DFT results

Crystal & Symmetry & Functional & Result \\
\hline
TaNi$_3$Pd$_2$ & Cmmm, orthorhombic & r2SCAN & quadrupole coupling size (Pd) 80.9 MHz; highest NQR line (Pd) 24.2 MHz \\
Mg3Rh2PdIn3 & P-62m & r2SCAN & quadrupole coupling size (In) 129 MHz; highest NQR line (In) 20.7 MHz \\
MnVP$_2$O$_7$ & C2, monoclinic & r²SCAN+U & quadrupole coupling size (V) 1.62 MHz; highest NQR line (V) 0.340 MHz; field gradient Vzz (P) 6.43 ×10²¹ V/m²; field gradient's asymmetry (P) 0.09 \\
Mn$_2$NiZn & P4mm, tetragonal & r2SCAN & quadrupole coupling size (Zn) 5.16 MHz; highest NQR line (Zn) 1.55 MHz \\